DFT results

With r²SCAN, we obtain for SnPb3Se2Te2 (space group Cmmm) a density of 7.562 g/cm³, a mean distance to the nearest neighbour of 3.145 Å, a lattice constant a of 8.939 Å, a lattice constant b of 12.68 Å, a lattice constant c of 4.468 Å and a mean distance from the Sn site to its 6 nearest neighbours of 3.129 Å. Calculations on Pt$_{6}$InAl (space group P4/mmm) with r²SCAN yield a density of states within about 0.2 eV of the Fermi level of 0.704 states/eV per atom, a shear modulus (Hill average) of 75.76 GPa, a Young's modulus (Hill average) of 205.0 GPa, an elastic constant C11 of 301.1 GPa, an elastic constant C12 of 206.7 GPa and an elastic constant C13 of 191.4 GPa.